Calculated properties

At the HSE06 level, SrTiP2O8 (C2/c, monoclinic) shows a calculated band gap of 4.61 eV. As measured, SrTiP2O8 (phase not stated) has an optical gap of 3.6 eV (UV absorption edge, UV-Vis absorption). According to HSE06, orthorhombic Zn<sub>3</sub>LaAs<sub>3</sub> (Pnma) has a calculated band gap of 0.42 eV. According to HSE06, triclinic Ti<sub>3</sub>MgLa<sub>2</sub>Sr<sub>2</sub>O<sub>12</sub> (P1) has a calculated band gap of 3.66 eV. At the r2SCANh level, Ca5(BO3)3F (Cm) shows a calculated band gap of 5.78 eV. At the HSE06 level, cristobalite-type boron phosphate (I-4) shows a calculated band gap of 9.53 eV. According to HSE06, orthorhombic SrP<sub>6</sub>N<sub>12</sub>H<sub>4</sub> (Fmm2) has a calculated band gap of 6.10 eV. According to HSEsol, orthorhombic CuAg<sub>2</sub>PTe<sub>4</sub> (Pmn2<sub>1</sub>) has a calculated band gap of 0.37 eV. At the HSE06 level, triclinic Sm<sub>3</sub>BO<sub>3</sub>S<sub>3</sub> (P-1) (remark: 4f levels left out) shows a calculated band gap of 2.34 eV. According to G0W0 with spin-orbit coupling, trigonal BaTl<sub>2</sub>Te<sub>2</sub> (P-3m1) has a calculated band gap of 2.15 eV. According to HSE06, Lu2Sn2O7 (Fd-3m) has a calculated band gap of 4.40 eV. At the r2SCAN+rVV10 level, shandite Rh3Sn2S2 (R-3m) (no spin) shows a calculated band gap of 0.00 eV. According to HSE06, orthorhombic ZnTbKO<sub>3</sub> (Cmcm) (remark: 4f levels left out) has a calculated band gap of 4.34 eV. At the HSE06 level, rhombohedral Sc<sub>2</sub>SiTe (R-3m) shows a calculated band gap of 0.00 eV. According to DD-RSH-CAM with spin-orbit coupling, tetragonal SnZnNa<sub>2</sub>S<sub>4</sub> (I-4) has a calculated band gap of 4.09 eV. In experiments on it, the band gap is 3.1 eV (tetragonal). At the G0W0 with spin-orbit coupling level, WZ gallium arsenide shows a calculated band gap of 1.35 eV. Experiment gives GaAs (sphalerite, F-43m) a band gap of 1.42 eV (298 K). According to DD-RSH-CAM with spin-orbit coupling, rhombohedral ZnCa<sub>4</sub>O<sub>5</sub> (R-3m) has a calculated band gap of 6.30 eV.